crystal  space group  functional  remark  magnetization M [μB/atom]  expt.
rhombohedral Cr3TeSe2  #166  r²SCAN+rVV10  the magnetic order is undecided  2.00  -
monoclinic Cu4Bi2O  #11  r²SCAN+rVV10  -  0.00  -
tetragonal CaNi4Si4  #87  r2SCAN  -  0.00  -
orthorhombic BeCrO3  #31  r2SCAN  the magnetic order is undecided  0.40  -
orthorhombic ordered Ba0.5Ca0.5Be2P2  #65  r2SCAN  -  0.00  -
tetragonal SrAgCuSiSe4  #82  r²SCAN+rVV10  -  0.00  -
monoclinic Au2RuO5  #14  r²SCAN+rVV10  -  0.00  -
trigonal K5Ni4Fe2O16  #164  r2SCAN  the magnetic order is undecided  0.04  -
Li3In2Se4F  P-421m  r2SCAN  -  0.00  -
orthorhombic ZrSnGe2  #63  r2SCAN  -  0.00  -
Ti2AlC MAX phase  P63/mmc  r2SCAN  -  0.00  -
AcFeO3  Imma  r2SCAN  -  0.00  -
orthorhombic Ga2Se3  -  r²SCAN+rVV10  -  0.00  -
MnCrTa2N2  P4mm  r2SCAN  the magnetic order is undecided  0.00  -
hexagonal Re3OsN  #186  r2SCAN  -  0.00  -
GaHfO2(BO3)  Cc  r2SCAN  -  0.00  -
InSnSiSb  P1  r²SCAN+rVV10  -  0.00  -
orthorhombic TiVO4(NO3)  #61  r²SCAN+rVV10  -  0.00  -
tetragonal Rh3V2O10  #136  r2SCAN  the magnetic order is undecided  0.07  -
orthorhombic MgCr6Sn  #63  r2SCAN  -  0.00  -
orthorhombic CoMnSe3  #29  r²SCAN+rVV10  -  0.80  -
SrLa2NiTe5  P21/m  r2SCAN  the magnetic order is undecided  0.00  -
monoclinic Ca3TiO5  #12  r2SCAN  -  0.00  -
monoclinic LiInSi2N4  #7  HSE06  -  0.00  -
rhombohedral CoHf2Se6  #166  r²SCAN+rVV10  -  0.00  -
CaY4Co4RuC5  P42/m  r2SCAN  -  0.00  -
triclinic SnSi2O5  #2  r²SCAN+rVV10  -  0.00  -
orthorhombic SrMnO2(SO4)  #62  r²SCAN+U  -  0.00  -
Tl2PdTe2  Immm  r²SCAN+rVV10  -  0.00  -
hexagonal CoPd3  #187  r2SCAN  -  0.76  CoPd3 (phase not stated): saturation moment per atom = 0.85 μB (extrapolated to 0 K and infinite field, magnetic induction)
orthorhombic InNb3O6  #71  r2SCAN  -  0.00  -
hexagonal HfCr4C5  #194  r2SCAN  -  0.00  -